Calculated properties

| formula | space group | functional | remark | E_mix (ref. BaGe2 and BaSi2, both I41/amd) [meV per atom] |
|---|---|---|---|---|
| Ba2Si3Ge | Imm2 | optB88-vdW | doubtful: it includes the strain energy of another functional's geometry | 5.490 |
| monoclinic ordered BaSi1.75Ge0.25 | C2, No. 5 | LDA | doubtful: it includes the strain energy of another functional's geometry | 1.456 |